Simulation summary

In3AlGa2S6, sheet by SevenNet-l3i5 (machine-learned potential) (remark: doubtful: the cell and its end members may not have kept one structure) -> E_mix (reference: InGaS2 and InAlS2 sheets of the same type) -6.802 meV per atom